We ran r2SCAN meta-GGA on orthorhombic barium disilicide and found that its energy of formation is -0.46 eV per atom. Experiment gives BaSi2 (Pnma) a formation enthalpy of -36.6 kcal/mol, or -0.529 eV/atom (298 K).
We ran r2SCAN meta-GGA on SrLa2O4 (I-42d) and found that its volume is 15.3 Å³ per atom.
We ran GGA-PBE on Gd$_{4}$MgZn (P4/mmm) and found that its volume is 28.5 Å³ per atom.
We ran r2SCAN meta-GGA on Lu$_{2}$Rh$_{6}$B (Fm$\bar{3}$m) and found that its density is 12.27 g/cm³, its energy above competing phases is -67 meV/atom, its cohesive energy is 6.08 eV/atom and its states at Fermi level is 0.60 per eV per atom.
When CdGaAlS$_{4}$ (P222) is calculated with HSEsol, the theoretical band gap is 3.03 eV.
We ran DD-r2SCANH with spin-orbit coupling on KSrCeBiO6 (F-43m) and found that its excess of the least direct gap over the band gap by DD-r2SCANH is 0.05 eV.
We ran r2SCAN meta-GGA on FLiBe (Cm) and found that its density is 2.64 g/cm³, its energy above competing phases is 40 meV/atom and its cohesive energy is 4.79 eV/atom.
When KCd$_{4}$Sb$_{3}$ (R$\bar{3}$m) is calculated with r2SCAN+rVV10, the volume is 30.4 Å³ per atom.
We ran GGA-PBE on Sc4Ni3Be3Si2 (Amm2) and found that its theoretical band gap is 0.00 eV.
When Cu3CoGe4O12 (Im-3) is calculated with r2SCAN meta-GGA, the volume is 9.3 Å³ per atom.
We ran HSE06 hybrid DFT on cubic BiF6KRb2 (Fm-3m) and found that its theoretical least direct gap is 6.21 eV.
When LiCd$_{2}$ (I4/mmm) is calculated with r2SCAN meta-GGA, the net moment is 0.00 μB per atom.
We ran r2SCAN meta-GGA on Gd2YH4 (R-3m) and found that its theoretical band gap is 0.00 eV.
When LaSn (Cmcm) is calculated with GGA-PBE, the energy of formation is -0.81 eV per atom.
When LaBi$_{2}$O$_{4}$I (P4/mmm) is calculated with r2SCAN meta-GGA, the bulk modulus is 66 GPa.
We ran r2SCAN+rVV10 on Rb$_{2}$LiAlF$_{6}$ (R$\bar{3}$m) and found that its volume is 13.2 Å³ per atom.
When LiVO2F (Cc) is calculated with r2SCAN+U+rVV10, the energy of formation is -2.65 eV per atom.
When CsTlCd$_{2}$Cl$_{6}$ (P2$_{1}$/m) (spin polarisation off) is calculated with r2SCAN meta-GGA, the volume is 29.6 Å³ per atom.
We ran r2SCAN meta-GGA on tetragonal BaCo2CsO6 (P4/nmm) and found that its largest atomic moment is 2.52 μB, its magnetisation is 0.67 T, its size of the spin polarisation at Fermi level is 77 % and its lead of parallel spins over the best other order is 24 meV per magnetic atom.
When KYPdSn (F$\bar{4}$3m) is calculated with r2SCAN meta-GGA, the energy of formation is -0.32 eV per atom.
When Cs$_{2}$GdCl$_{5}$ (Cmcm) is calculated with r2SCAN+rVV10 (remark: the magnetic order is undecided), the largest atomic moment is 6.93 μB, the magnetisation is 0.00 T and the lead of parallel spins over the best other order is 0.0 meV per magnetic atom.
We ran r2SCAN+U on LiZnGaF6 (P-31c) and found that its volume is 10.4 Å³ per atom.
When Cs$_{2}$NiAs$_{4}$ (Cccm) is calculated with r2SCAN meta-GGA, the density is 4.57 g/cm³, the energy above competing phases is 193 meV/atom and the cohesive energy is 2.81 eV/atom.
We ran r2SCAN+U+rVV10 on VTcBr$_{6}$ (P31m) and found that its net moment is 0.00 μB per atom.
When HgCdTe$_{2}$ (Pbam) is calculated with HSE06 hybrid DFT, the theoretical least direct gap is 1.05 eV.
We ran r2SCAN+rVV10 on Na3LaBr6 (R-3) and found that its density is 3.59 g/cm³, its energy above competing phases is 53 meV/atom and its cohesive energy is 3.60 eV/atom.
When GaO(OH) (Cm) is calculated with r2SCAN meta-GGA, the largest longitudinal piezoelectric stress coefficient is 0.75 C/m², the largest longitudinal piezoelectric strain coefficient is 3.1 pC/N, the largest longitudinal piezoelectric voltage coefficient is 30.5 mV m/N, the largest piezoelectric shear coefficient is 4.4 pC/N, the hydrostatic piezoelectric coefficient is 3.6 pC/N and the largest coupling of a longitudinal thickness vibration is 2.2 %.
We ran r2SCAN+U fit to orders, Monte Carlo on KCoO$_{2}$ (I$\bar{4}$2d) (transition: Néel) and found that its Néel temperature by the fit to orders is 678 K.
We ran GGA-PBE on NiSi$_{3}$P$_{4}$ (C2) and found that its net moment is 0.00 μB per atom.
When Na$_{7}$Fe$_{3}$O$_{10}$ (C2) is calculated with r2SCAN+U, the theoretical least direct gap is 1.03 eV.
When NaCuMnS2 (P3m1) is calculated with GGA-PBE, the largest atomic moment is 3.77 μB, the magnetisation is 0.00 T and the lead of parallel spins over the best other order is -195 meV per magnetic atom.
We ran r2SCAN meta-GGA on Sr2Gd2O5 (R-3m) and found that its theoretical least direct gap is 4.06 eV.